When beta-MgPd₃ in #221 is calculated with MACE-MPA-0 (machine-learned potential), the volume per atom is 15.9 Å³/atom.
When C replacing N (next to 5 Sc and 1 Y) in InN₅Sc₂Y₂ in #139 (10% C) is calculated with LAK (remark: doubtful: the moment doesn't fit the electron count, so bands are partly filled on this k-mesh), the total magnetic moment per cell is 0.518 Bohr magnetons and the largest on-site spin moment is 0.180 Bohr magnetons.
When chalcopyrite CuGaSe₂(110) (8.0 Å film) is calculated with DFT-PBE, the conduction band minimum below the vacuum level is 4.15 eV. In experiments on CuGaSe2 (I-42d), the electron affinity is 4 eV.
We ran PBE+D2 on marcasite-type P₂Ru(100) (7.7 Å film) (remark: doubtful: it includes the strain energy of another functional's geometry) and found that its γ_surf is 2.88 J m-2.
When ordered Mg₀.₈Cd₀.₂S in #119 is calculated with DFT-PBEsol, the harmonic mean of the directional hole effective masses is 0.731 mₑ, the G_VRH is 17.94 GPa, the E_VRH is 48.86 GPa, the elastic constant C11 is 89.80 GPa and the elastic constant C12 is 35.72 GPa.
When neutral H in an interstitial position in AlSb in #156 (under +2.25% of biaxial strain in the (0001) plane, 36-atom cell) is calculated with DFT-PBE, the calculated maximum bandgap in the neighbourhood of the Fermi energy is 0.582 eV and the calculated energy gap between occupied and unoccupied states is 0.000 eV. Measurements on undoped AlSb (F-43m) find a band gap of 1.6 eV (300 K).
We ran PET-OMAD-S (machine-learned potential) on KAgTe in P4/nmm and found that its enthalpy of formation is -0.59 eV/atom.
When C replacing N (site 2 of 2) in NNbTa in #8 (11.1% C) is calculated with DFT-PBEsol (remark: doubtful: the average over energy may be far from the value at the Fermi level itself, and can even change the other way), the electronic DOS in a window of about ±0.4 eV centered on the Fermi energy is 0.367 states/eV per atom.